Computed values

HISS gives ZnPbP2 (space group No. 122) ((001) in-plane biaxial strain of +2%) a calculated direct band gap of 0.814 eV, a strain energy per atom of 6.265 meV atom⁻¹ and an average in-plane stress (σxx + σyy)/2 (tensile > 0) of 2.098 GPa.

DFT (LDA) predicts that Au2AgSn (space group No. 6) (same cell size and shape as Au2InSn) has an electronic DOS in a window of about ±0.2 eV centered on the Fermi energy of 0.373 states/eV per atom and a Fermi velocity averaged over the Fermi surface of 8.763 10⁵ m/s.

SevenNet-l3i5 (machine-learned potential) gives YScCu (space group No. 107) a lowest zone-center optical phonon frequency (negative if imaginary) of 79.64 cm⁻¹.

DFT-PBEsol gives L12-ordered Au3Cu a lowest zone-center optical phonon frequency (negative if imaginary) of 87.07 cm⁻¹, a dimensionless electron–phonon coupling λel-ph of 0.196 and a mean free path of electrons at 300 K of 24.99 nm.

MACE-MPA-0 (machine-learned potential) gives InGa2AlSb4 (space group No. 38) ((100) in-plane biaxial strain of -3%) (remark: without LO-TO splitting) a highest optical phonon frequency at Γ of 300 cm⁻¹.

HSE03 gives BaZnGeSi2 (space group No. 119) an electronic DOS in a window of about ±0.2 eV centered on the Fermi energy of 0.292 states/eV per atom.

DFT (LDA) predicts that BaZn2GeSn (space group I4mm) has an electronic DOS in a window of about ±0.2 eV centered on the Fermi energy of 0.231 states/eV per atom.

DFT-r2SCAN gives TaNb3As2P2 (space group No. 8) ((001) in-plane biaxial strain of -2.4%) an average volume per atom of 16.3 Å^3/atom.